Computed values

With r²SCAN+rVV10, we obtain for Fm-3m CeO2(111) on P63/mmc WSe2(0001) a work of separation W<sub>sep</sub> of 0.362 J/m2, a closest atomic contact across the interface of 3.05 Å and an interfacial dipole shift of 0.0489 eV.

Calculations on the a-Nb<sub>0.6</sub>Ge<sub>0.4</sub>O<sub>2.3</sub>/4H-SiC insulator-semiconductor interface with dielectric-dependent PBE0 (remark: a learned potential made the glass) yield a calculated energy gap of the insulator of 6.19 eV.

With r²SCAN+rVV10 with HSE06 band edges, we obtain for monolayer WSe2 on Ta2Se (remark: this method failed a lab check: a barrier's change between two contacts, against spectra) an E<sub>c</sub> − E<sub>F</sub> at the interface of 0.425 eV and an E<sub>F</sub> − E<sub>v</sub> at the interface of 1.32 eV.

With r²SCAN with HSE06 band edges, we obtain for the Al<sub>3</sub>Ir/a-Al<sub>2</sub>O<sub>3</sub> interface (remark: a learned potential made the glass; doubtful) an E<sub>F</sub> − E<sub>v</sub> at the interface of 4.65 eV.

With HSE06 with spin–orbit coupling, we obtain for the Si<sub>0.3125</sub>Ge<sub>0.5625</sub>Sn<sub>0.125</sub>/Ge<sub>0.09375</sub>Si<sub>0.90625</sub> interface on a (110) Ge substrate an E<sub>c</sub>(Ge0.09375Si0.90625) - E<sub>c</sub>(Si0.3125Ge0.5625Sn0.125) of -0.345 eV, an E<sub>v</sub>(Si0.3125Ge0.5625Sn0.125) - E<sub>v</sub>(Ge0.09375Si0.90625) of 0.437 eV, a calculated bandgap of Si<sub>0.3125</sub>Ge<sub>0.5625</sub>Sn<sub>0.125</sub> of 0.719 eV and a calculated bandgap of Ge0.09375Si0.90625 of 0.811 eV.

With HSE06 with r²SCAN's spin-orbit shift, we obtain for the PtTe<sub>2</sub>/MoSeTe vdW heterojunction a calculated bandgap of MoSeTe of 1.59 eV and a calculated bandgap of PtTe<sub>2</sub> of 0.646 eV.

Calculations on monolayer PtTe2 on TaS2 with r²SCAN+rVV10 yield an unrelaxed W<sub>sep</sub> of 0.360 J/m2, an interfacial spacing of 3.23 Å, a WF of the contact of 6.14 eV and an E<sub>vac</sub>(with sheet) − E<sub>vac</sub>(without sheet) of -1.20 eV.

With r²SCAN+rVV10, we obtain for a Pt(110) (Fm-3m)/TaIr<sub>3</sub>(110) (Pm-3m) stack, coincidence cell 4 a work of separation W<sub>sep</sub> of 5.44 J/m2, a closest atomic contact across the interface of 2.62 Å and a work function difference (Pt minus TaIr<sub>3</sub>) of 1.44 eV.